Simulation summary

[DFT (PBEsol)] orthorhombic Fe₂GaB₂ (space group Cmmm, orthorhombic): longitudinal wave velocity of the polycrystalline aggregate = 6.821 km s⁻¹, shear sound speed (polycrystalline) = 3.549 km s⁻¹, θD from elastic constants = 569.2 K
[DFT (PBEsol)] monoclinic Mg₂Zn₂CdS₅ (space group Cm, monoclinic): longitudinal wave velocity of the polycrystalline aggregate = 5.250 km s⁻¹, shear sound speed (polycrystalline) = 2.565 km s⁻¹, θD from elastic constants = 308.4 K
[DFT (PBEsol)] triclinic Ag₂AlGaS₃Te (space group P1, triclinic): longitudinal wave velocity of the polycrystalline aggregate = 4.202 km s⁻¹, shear sound speed (polycrystalline) = 1.969 km s⁻¹, θD from elastic constants = 232.8 K
[PET-OMat-S (machine-learned potential)] cubic CaMgGe (space group F4̄3m, cubic): longitudinal wave velocity of the polycrystalline aggregate = 4.884 km s⁻¹, shear sound speed (polycrystalline) = 2.929 km s⁻¹, θD from elastic constants = 325.0 K
[DFT (PBEsol)] tetragonal NaZnCdGaO₄ (space group I4̄, tetragonal): longitudinal wave velocity of the polycrystalline aggregate = 5.025 km s⁻¹, shear sound speed (polycrystalline) = 2.282 km s⁻¹, θD from elastic constants = 322.8 K
[DFT (PBEsol)] orthorhombic Ga₃BP₃Sb (space group Amm2, orthorhombic): longitudinal wave velocity of the polycrystalline aggregate = 5.918 km s⁻¹, shear sound speed (polycrystalline) = 3.499 km s⁻¹, θD from elastic constants = 428.5 K
[DFT (PBEsol)] orthorhombic La₄Se₃SF₄ (space group Fmm2, orthorhombic): longitudinal wave velocity of the polycrystalline aggregate = 4.895 km s⁻¹, shear sound speed (polycrystalline) = 2.651 km s⁻¹, θD from elastic constants = 322.8 K
[MACE-MPA-0 (machine-learned potential)] cubic HfAgCu₄ (space group F4̄3m, cubic): longitudinal wave velocity of the polycrystalline aggregate = 4.477 km s⁻¹, shear sound speed (polycrystalline) = 2.391 km s⁻¹, θD from elastic constants = 328.9 K
[DFT (PBEsol)] monoclinic InAl₃Ga₃P₄Sb₃ (space group Cm, monoclinic): longitudinal wave velocity of the polycrystalline aggregate = 5.095 km s⁻¹, shear sound speed (polycrystalline) = 2.885 km s⁻¹, θD from elastic constants = 330.1 K
[DFT (PBEsol)] trigonal RuCo₂Ag (space group P3m1, trigonal): longitudinal wave velocity of the polycrystalline aggregate = 5.474 km s⁻¹, shear sound speed (polycrystalline) = 2.774 km s⁻¹, θD from elastic constants = 395.5 K
[DFT (r2SCAN)] cubic Sc₄RuIr₃ (space group Im3̄m, cubic): longitudinal wave velocity of the polycrystalline aggregate = 5.187 km s⁻¹, shear sound speed (polycrystalline) = 2.828 km s⁻¹, θD from elastic constants = 368.6 K
[DFT (PBEsol)] rhombohedral YGaO₃ (space group R3c, rhombohedral): longitudinal wave velocity of the polycrystalline aggregate = 6.235 km s⁻¹, shear sound speed (polycrystalline) = 3.353 km s⁻¹, θD from elastic constants = 497.7 K
[DFT (PBEsol)] K2Li4LaAcAs4 (space group C2/m): longitudinal wave velocity of the polycrystalline aggregate = 3.869 km s⁻¹, shear sound speed (polycrystalline) = 2.437 km s⁻¹, θD from elastic constants = 274.4 K
[DFT (PBEsol)] orthorhombic dititanium nitride (space group Pmmn, orthorhombic): longitudinal wave velocity of the polycrystalline aggregate = 7.423 km s⁻¹, shear sound speed (polycrystalline) = 3.783 km s⁻¹, θD from elastic constants = 548.3 K
[PET-OMAD-S (machine-learned potential)] cubic K₂YRuO₆ (space group Fm3̄m, cubic): longitudinal wave velocity of the polycrystalline aggregate = 6.815 km s⁻¹, shear sound speed (polycrystalline) = 3.804 km s⁻¹, θD from elastic constants = 527.1 K
[DFT (PBEsol)] monoclinic La₆Ge₂SeS₃ (space group C2, monoclinic): longitudinal wave velocity of the polycrystalline aggregate = 4.637 km s⁻¹, shear sound speed (polycrystalline) = 2.622 km s⁻¹, θD from elastic constants = 290.4 K